Computed values

When Pb4Zr2HfSnO12 [I4mm] is calculated with RPBE (remark: doubtful: it includes the strain energy of another functional's geometry), the mixing energy relative to Pb₂ZrSnO₆ and Pb₂ZrHfO₆ in the P4mm structure is -4.439 meV/atom.